DFT results

tetragonal FIRa (space group P4/nmm) by DFT (r2SCAN) → atomic volume 31.4 Å^3/atom
cubic Cl6CsGeSc (space group F-43m) by r²SCAN+rVV10 → atomic volume 29.9 Å^3/atom